First-principles data

V3W6Cr2 in C2/m
functional: DFT (PBEsol)
remark: without LO-TO splitting
highest phonon wavenumber at q = 0 (without LO–TO splitting): 318 cm-1

Ca3InN3 in Cmcm
functional: SevenNet-l3i5 (machine-learned potential)
remark: without LO-TO splitting
highest phonon wavenumber at q = 0 (without LO–TO splitting): 543 cm-1

GeTe4Zn2 in I-42m
functional: DFT (PBEsol)
remark: without LO-TO splitting
highest phonon wavenumber at q = 0 (without LO–TO splitting): 220 cm-1

ZrNbNiSi2 in C2/m
functional: PET-OMat-S (machine-learned potential)
remark: without LO-TO splitting
highest phonon wavenumber at q = 0 (without LO–TO splitting): 420 cm-1

MnFe2Pt8 in C2/m
functional: MACE-MPA-0 (machine-learned potential)
remark: without LO-TO splitting
highest phonon wavenumber at q = 0 (without LO–TO splitting): 213 cm-1

ZrTiSn in I4/mmm
functional: PET-OMat-S (machine-learned potential)
remark: without LO-TO splitting
highest phonon wavenumber at q = 0 (without LO–TO splitting): 268 cm-1

MoPtRh in I4mm
functional: MACE-MPA-0 (machine-learned potential)
remark: without LO-TO splitting
highest phonon wavenumber at q = 0 (without LO–TO splitting): 226 cm-1

Nb10Ta in C2/m
functional: PET-MAD-S 1.6 (machine-learned potential)
remark: without LO-TO splitting
highest phonon wavenumber at q = 0 (without LO–TO splitting): 184 cm-1

Mn3Pd7 in C2/m
functional: MACE-MPA-0 (machine-learned potential)
remark: not the ground state; without LO-TO splitting
highest phonon wavenumber at q = 0 (without LO–TO splitting): 199 cm-1

AuCu2NiSn2 in C2/m
functional: DFT (PBEsol)
remark: without LO-TO splitting
highest phonon wavenumber at q = 0 (without LO–TO splitting): 222 cm-1

NPdTi2 in P63/mmc
functional: PET-MAD-S 1.6 (machine-learned potential)
remark: without LO-TO splitting
highest phonon wavenumber at q = 0 (without LO–TO splitting): 611 cm-1

IrNiSrZn in R3m
functional: DFT (PBEsol)
remark: without LO-TO splitting
highest phonon wavenumber at q = 0 (without LO–TO splitting): 254 cm-1

NbNi4P2 in P42/mnm
functional: MACE-MPA-0 (machine-learned potential)
remark: without LO-TO splitting
highest phonon wavenumber at q = 0 (without LO–TO splitting): 401 cm-1

Zr4AuIn3 in P4/mmm
functional: PET-OMAD-S (machine-learned potential)
remark: without LO-TO splitting
highest phonon wavenumber at q = 0 (without LO–TO splitting): 193 cm-1

IrSiSr in P4/nmm
functional: DFT (PBEsol)
remark: without LO-TO splitting
highest phonon wavenumber at q = 0 (without LO–TO splitting): 377 cm-1

AlCrN2Ti4 in P-6m2
functional: PET-OMat-S (machine-learned potential)
remark: without LO-TO splitting
highest phonon wavenumber at q = 0 (without LO–TO splitting): 558 cm-1

Al5P3Sb2 in Imm2
functional: DFT (PBEsol)
remark: without LO-TO splitting
highest phonon wavenumber at q = 0 (without LO–TO splitting): 425 cm-1

WRh2Cu in I4/mmm
functional: DFT (PBEsol)
remark: without LO-TO splitting
highest phonon wavenumber at q = 0 (without LO–TO splitting): 236 cm-1

Ga8InZn6 in R-3
functional: PET-MAD-S 1.6 (machine-learned potential)
remark: without LO-TO splitting
highest phonon wavenumber at q = 0 (without LO–TO splitting): 209 cm-1

Sr4RhAg2 in C2/m
functional: DFT (PBEsol)
remark: without LO-TO splitting
highest phonon wavenumber at q = 0 (without LO–TO splitting): 144 cm-1

AgAl3NiPt in P3m1
functional: PET-OMat-S (machine-learned potential)
remark: without LO-TO splitting
highest phonon wavenumber at q = 0 (without LO–TO splitting): 343 cm-1

Sr2Ag2ZrS5 in C2/m
functional: DFT (PBEsol)
remark: without LO-TO splitting
highest phonon wavenumber at q = 0 (without LO–TO splitting): 335 cm-1

Zr5AgIn4 in P4/mmm
functional: DFT (PBEsol)
remark: without LO-TO splitting
highest phonon wavenumber at q = 0 (without LO–TO splitting): 194 cm-1

Ni7Cu3 in C2/m
functional: PET-OMat-S (machine-learned potential)
remark: without LO-TO splitting
highest phonon wavenumber at q = 0 (without LO–TO splitting): 285 cm-1